Computed values

At the PBE+D3 level, neutral Hg_i in tetragonal ordered Cd0.5Hg0.5Te (P-4m2, #115) (supercell size: 32 atoms, reference: pure elements) (remark: doubtful: it includes the strain energy of another functional's geometry) shows an E_f of 1.61 eV.
At the DFT (PBE) level, neutral Vac_Se (3-fold site) in orthorhombic CdBe4SSe4 (Imm2, #44) (supercell size: 30 atoms, reference: pure elements) shows an E_f of 3.21 eV.
At the DFT (PBE) level, neutral Vac_Si in cubic lithium silicide Li15Si4 (I-43d, #220) (Li-rich limit, 38-atom supercell) shows an E_f of -0.01 eV.
At the PET-MAD-S 1.6 (machine-learned potential) level, neutral N_i in tetragonal Ag-Al compound Ag3Al4 (I4/mmm, #139) (Ag-rich limit, 35-atom supercell) shows an E_f of 0.02 eV.
According to MACE-MPA-0 (machine-learned potential), neutral Vac_Os in rhombohedral Os-Pt compound OsPt4 (R-3m, #166) (Pt-rich limit, 35-atom supercell) has an E_f of 1.13 eV.
At the DFT (PBEsol) level, neutral Vac_O (5-fold site) in monoclinic magnesium titanium oxide MgTiO3 (C2/m, #12) (supercell size: 30 atoms, reference: pure elements) shows an E_f of 6.03 eV.
At the SevenNet-0 (machine-learned potential) level, neutral Vac_Al in cubic Co-Ni-Al compound CoNi3Al4 (Im-3m, #229) (supercell size: 32 atoms, reference: pure elements) shows an E_f of 2.04 eV.
At the DFT (PBE) level, neutral Vac_O (next to 2 Al and 2 Y) in rhombohedral yttrium aluminum oxide YAlO3 (R32, #155) (supercell size: 40 atoms, reference: pure elements) shows an E_f of 6.39 eV.
At the DFT (PBEsol) level, neutral Vac_In (site 1 of 3) in rhombohedral bismuth indium oxide BiIn3O6 (R3, #146) (supercell size: 30 atoms, reference: pure elements) shows an E_f of 5.52 eV.
At the DFT (PBEsol) level, a neutral Rb vacancy in CsRbZrCl6 (F-43m) (36-atom cell, from the pure elements) (remark: doubtful: it includes the strain energy of another functional's geometry) shows an E_f of 5.40 eV.
According to DFT-LDA, a neutral N vacancy in TaNbCN (R3m) (28-atom cell, from the pure elements) has an E_f of 1.97 eV.
At the optB88-vdW level, neutral Vac_Ir in rutile-type IrO2 (Ir-rich limit, 24-atom supercell) (remark: doubtful: it includes the strain energy of another functional's geometry) shows an E_f of 3.13 eV.
According to PBE+D3, neutral Vac_Te (next to 3 Sb and 3 Sn) in a sheet of SnBiSbTe4 (supercell size: 28 atoms, reference: pure elements) (remark: doubtful: it includes the strain energy of another functional's geometry) has an E_f of 1.99 eV.
According to SevenNet-0 (machine-learned potential), neutral Vac_As in tetragonal calcium cobalt arsenide CaCo2As2 (I4/mmm, #139) (supercell size: 25 atoms, reference: pure elements) has an E_f of 2.20 eV.
According to PET-OMat-S (machine-learned potential), a neutral N interstitial in TaNbC2 (R-3m) (32-atom cell, from the pure elements) has an E_f of 3.63 eV.
At the DFT (PBE) level, neutral Vac_Sb in orthorhombic lithium zinc antimonide LiZnSb (Cmc2_1, #36) (supercell size: 24 atoms, reference: pure elements) (remark: doubtful: it includes the strain energy of another functional's geometry) shows an E_f of 2.24 eV.
According to AM05, neutral Ge_i in monoclinic Ge2Sb2Te5 (Cm, #8) (supercell size: 36 atoms, reference: pure elements) (remark: doubtful: it includes the strain energy of another functional's geometry) has an E_f of -0.10 eV.
According to DFT (PBE), neutral Vac_Co in cubic Lu-Y-Co compound LuYCo4 (F-43m, #216) (supercell size: 24 atoms, reference: pure elements) has an E_f of 1.85 eV.
At the DFT (PBEsol) level, neutral Ni_i in millerite (NiS) (R3m, #160) (Ni-rich limit, 30-atom supercell) shows an E_f of 0.66 eV.
According to PET-MAD-S 1.6 (machine-learned potential), neutral Vac_Se (next to 2 Mo and 1 Ta) in a sheet of tantalum molybdenum selenide TaMoSe4 (supercell size: 36 atoms, reference: pure elements) has an E_f of 3.13 eV.
According to DFT (PBE), a neutral W vacancy (site 1 of 4) in W4S7Se (P3m1) (48-atom cell, from the pure elements) (remark: doubtful: it includes the strain energy of another functional's geometry) has an E_f of 6.10 eV.
According to DFT (PBE), neutral Vac_Cu (site 2 of 2) in tetragonal magnesium copper tin telluride MgCu2SnTe4 (I-4, #82) (supercell size: 32 atoms, reference: pure elements) has an E_f of 0.51 eV.
According to PET-OMat-S (machine-learned potential), a neutral B vacancy in AlB2-type HfB2 (P6/mmm) (24-atom cell, Hf-rich) has an E_f of 1.52 eV.
At the MACE-MPA-0 (machine-learned potential) level, a neutral Te vacancy (site 2 of 3) in Zn2SeTe (P3m1) (36-atom cell, from the pure elements) shows an E_f of 2.90 eV.
At the DFT-LDA level, neutral Vac_Nb in rhombohedral HfNbCN (R3m, #160) (supercell size: 28 atoms, reference: pure elements) shows an E_f of 3.93 eV.
At the PET-OMat-S+D3(BJ) (machine-learned potential) level, neutral Vac_Te in rhombohedral NaSbTe2 (R-3m, #166) (supercell size: 28 atoms, reference: pure elements) shows an E_f of 2.00 eV.
At the PET-OMAD-S (machine-learned potential) level, a neutral W vacancy in TiWBSe (P-6m2) (32-atom cell, from the pure elements) shows an E_f of 1.41 eV.
According to r2SCAN+D3(BJ), a neutral Ga-on-Al antisite (site 2 of 2) in GaAl2N3 (Cmc21) (48-atom cell, from the pure elements) has an E_f of 1.97 eV.
At the DFT (PBE) level, neutral O_i in triclinic ordered Hf0.5Ti0.5Si2 (P-1, #2) (supercell size: 36 atoms, reference: pure elements) (remark: doubtful: it includes the strain energy of another functional's geometry) shows an E_f of -0.62 eV.
At the DFT (PBEsol) level, neutral Vac_Sn (site 1 of 5) in trigonal Sn5SiGe6 (P3m1, #156) (supercell size: 36 atoms, reference: pure elements) shows an E_f of 2.20 eV.
According to DFT (PBEsol), a neutral Cu-on-Al antisite in Al2Cu (P-3m1) (27-atom cell, Al-rich) (remark: doubtful) has an E_f of 0.45 eV.
At the BLYP+D3(BJ) level, neutral Vac_Se (site 4 of 4) in trigonal Sn3S2Se4 (P3m1, #156) (supercell size: 36 atoms, reference: pure elements) (remark: doubtful: it includes the strain energy of another functional's geometry) shows an E_f of 1.40 eV.